Calculated properties

Ba2TiIrO6 (Fm-3m) by r2SCAN meta-GGA → interband imaginary permittivity ε″ at 3 eV 5.9, interband imaginary permittivity ε″ at 5 eV 5.6
Ca8AuZn2 (Cm) by r2SCAN meta-GGA → volume per atom 33.9 Å3/atom
Ni2B (C2/m) by r2SCAN meta-GGA → Ni 3d contribution to N(EF) in states per eV per Ni atom 0.50, B 2p contribution to N(EF) in states per eV per B atom 0.17
AcPuO5 (Immm) by r2SCAN meta-GGA → magnitude of ms(Pu) with SOC 1.00 Bohr magnetons
Ba2Ag4GaSn3 (P-4m2) by r2SCAN meta-GGA → absorption cross section per particle volume (C_abs/V) for a small sphere immersed in water, 400 to 700 nm 27 μm²/μm³, absorption cross section per particle volume (C_abs/V) for a small sphere immersed in water, 700 to 1350 nm 6.3 μm²/μm³
Ca2Ag2Sn3 (Cmcm) by r2SCAN meta-GGA → interband imaginary permittivity ε″ at 3 eV 16, interband imaginary permittivity ε″ at 5 eV 5.5
Mg4Pt5In (P4/mmm) by r2SCAN meta-GGA → width of the photon-energy range with hyperbolic dispersion 0.00 eV, average interband dielectric loss factor ε″ over the 800–2500 nm band 25
L21 Ni2HfAl by r2SCAN meta-GGA → reflectance at a wavelength of 450 nm 37 %, reflectance at a wavelength of 550 nm 47 %, reflectance at a wavelength of 633 nm 34 %, reflectance at a wavelength of 650 nm 33 %